{"compound": "Al2BN3", "space_group": "Amm2, No. 38", "method": "rVV10", "mean atomic volume [Å³ per atom]": 11.7}
{"compound": "Sr2CuO2ClBr", "space_group": "I4mm", "method": "DFT-r2SCAN", "mean atomic volume [Å³ per atom]": 18.9}
{"compound": "Sr2SnO4", "space_group": "Cmce", "method": "DFT-r2SCAN", "mean atomic volume [Å³ per atom]": 14.9}
{"compound": "Ca4GeTe5", "space_group": "I4", "method": "DFT-PBEsol", "mean atomic volume [Å³ per atom]": 30.4}
{"compound": "InTeS", "space_group": "Cmcm, No. 63", "method": "DFT-PBEsol", "mean atomic volume [Å³ per atom]": 25.7}
{"compound": "TaCoGe", "space_group": "P-43m", "method": "DFT-PBEsol", "mean atomic volume [Å³ per atom]": 15.8}
{"compound": "ScInW2O8", "space_group": "P-3m1, No. 164", "method": "SevenNet-l3i5 (machine-learned potential)", "mean atomic volume [Å³ per atom]": 19.3}
{"compound": "Ti5WRu4", "space_group": "P4/mmm, No. 123", "method": "PET-OMAD-S (machine-learned potential)", "mean atomic volume [Å³ per atom]": 14.4}
{"compound": "Ir12Co2Ru", "space_group": "I4/m, No. 87", "method": "PET-OMat-S (machine-learned potential)", "mean atomic volume [Å³ per atom]": 14.0}
{"compound": "Zr2O", "space_group": "Pnnm, No. 58", "method": "DFT-r2SCAN", "mean atomic volume [Å³ per atom]": 15.9}
{"compound": "RhPdO2", "space_group": "R-3m, No. 166", "method": "DFT-PBEsol", "mean atomic volume [Å³ per atom]": 11.8}
{"compound": "NaAg2TlSe2", "space_group": "P-3m1, No. 164", "method": "DFT-PBEsol", "mean atomic volume [Å³ per atom]": 23.4}
{"compound": "Ti4N", "space_group": "Cmmm", "method": "DFT-r2SCAN", "mean atomic volume [Å³ per atom]": 14.6}
{"compound": "TaSn3SSe7", "space_group": "Pm, No. 6", "method": "optB88-vdW", "mean atomic volume [Å³ per atom]": 26.6}
{"compound": "MgPbSe2", "space_group": "C2/m, No. 12", "method": "DFT-r2SCAN", "mean atomic volume [Å³ per atom]": 25.2}
{"compound": "Ga4NbVP2O16", "space_group": "I-4, No. 82", "method": "PET-OMAD-S (machine-learned potential)", "mean atomic volume [Å³ per atom]": 17.5}